Calculated properties

At the DFT-LDA level, ZrSn3S7Se [Pm] shows a bulk modulus B of 39 GPa.
According to MACE-MPA-0 (machine-learned potential), Ge8Sn4SeSTe10 [Cm] (remark: doubtful) has an alloy formation enthalpy from the P3m1 parent compounds Ge4Sn2SeTe5 and Ge4Sn2STe5 of -0.662 meV per atom.
According to r²SCAN, Ba2YbReO6 [Fm-3m] has a unit-cell parameter a of 8.335 angstrom.
According to r²SCAN, As_i[0] in MnTi3C2As2 [P3m1] (32-atom simulation cell) has a maximum host-atom displacement of 0.592 angstrom.
At the r2SCAN+rVV10 level, H_O in Rb3WO3F3 [R3] (1 out of 9) shows a computed largest eigenvalue gap in the neighborhood of the Fermi level of 3.562 eV and a computed gap between the highest occupied and lowest unoccupied levels of 1.354 eV.
At the GGA-PBEsol level, Ir2P3N [P21] shows a m_e* of 1.43 m_e.
According to r²SCAN, V_Ir[0] in TiIrGe [Pnma] (24 atoms per supercell, pure elements as reference) has a formation enthalpy of 1.66 eV.
According to GGA-PBEsol, C_B in Co21Ga2B6 [Fm-3m] (1 out of 6) has a N(E) within ~0.4 eV of E_F of 1.168 states/eV per atom, a spin polarisation of the electronic states near the Fermi level of -36.60 %, a total spin magnetic moment of the cell of 19.08 Bohr magnetons and a largest single-site spin moment (m_max) of 1.588 Bohr magnetons.
At the PBEsol+DMFT level, CuHgO2 [C2/m] shows a largest paramagnetic-state d-shell local moment at long times of 0.811 Bohr magnetons and a highest instantaneous on-site magnetic moment of the d electrons of 0.929 Bohr magnetons.
At the SG4 level, the (10-10) surface of In4PAs3 [R-3m] (thickness t = 3.4 Å) shows a work function φ of 4.36 eV.
At the r²SCAN level, Pd substituting for Rh (next to 6 Rh and 6 Ru) in Ru3RhPt [P3m1] (25% Pd) shows a unit-cell parameter a of 2.721 angstrom, a length of lattice vector c of 21.81 angstrom, a ⟨d_NN⟩ (dopant site, 12-fold coordination) of 2.743 angstrom and a relative change in volume per atom of 0.449 %.
According to HSE, Sb_Mo in A15 Mo3Ge (1 out of 24) has a substitution energy of 3.26 eV.
At the r2SCAN+rVV10 level, CaV2O5 [Pmmn] shows a largest single-site spin moment (m_max) of 0.767 Bohr magnetons.
At the r2SCAN+rVV10 level, a sheet of PbZnO2 [P4mm] (1 layer) shows a mean nearest-neighbour distance of 2.135 angstrom, a vertical distance between the top and bottom atoms of 10.55 angstrom and a unit-cell parameter a of 3.961 angstrom.
At the HISS level, CdZn2O3 [I-4m2] shows a computed smallest direct gap of 2.540 eV.
At the GGA-PBEsol level, the (110) surface of Ta5W4Al [P4/mmm] (9.2 Å film) shows a surface formation energy of 2.85 J m-2.